With DFT (r2SCAN), we obtain for trigonal C2 Si2 Ti3 V1 (P3m1) (lattice parameters set to Ti3VC2Ge2 values) (remark: doubtful) a λ_e-ph of 0.974.
Calculations on orthorhombic Al1 C4 Hf2 Zr1 (Pmmm) with DFT (r2SCAN) yield a λ_e-ph of 0.468 and an electron mean free path at 300 K of 6.235 nm.